formula	symmetry	case	method	mean bond length at the Hf site for 10-fold coordination [Å]
HfScV2Al4Sb4	C222	2 + 2 superlattice	PBEsol	2.924
ordered Hf0.5Zr0.5VSiGe	Pmm2	2 + 2 superlattice	PBEsol	2.795